Simulation summary

| Formula | Symmetry | Case | Theory | Remark | Ea for diffusion at constant cv [eV] |
|---|---|---|---|---|---|
| tetragonal Ru2Al3 | I4/mmm, #139 | vacancy-mediated Sc diffusion, on the Ru sublattice, in a pair with one Ru vacancy | optB86b-vdW on r2SCAN geometries | the same calculation in r2SCAN missed its lab check; a structure wasn't relaxed in its final electronic state; an upper bound | 2.61 |
| orthorhombic NiSi | Pnma, #62 | vacancy-mediated Ca diffusion, substitutional on the Si site, paired with a Si vacancy, b < a < c setting | optB86b-vdW on r2SCAN geometries | the same calculation in r2SCAN missed its lab check; an upper bound | 0.81 |